Computed values

Formula & Symmetry & Theory & Result \\
\hline
Mg-Pd-Au-Zn compound Mg$_{2}$PdAu$_{4}$Zn & P4/mmm & r2SCAN & stiffness matrix element C$_{11}$ 162 GPa; stiffness matrix element C$_{12}$ 82.0 GPa; stiffness matrix element C$_{13}$ 119 GPa; stiffness matrix element C$_{33}$ 132 GPa; stiffness matrix element C$_{44}$ 62.6 GPa; stiffness matrix element C$_{66}$ 19.8 GPa \\
RbAgFeBr$_{5}$ (rubidium silver iron bromide) & C2/c & r2SCAN+U+rVV10 & formation energy from the elements -0.9 eV atom⁻¹ \\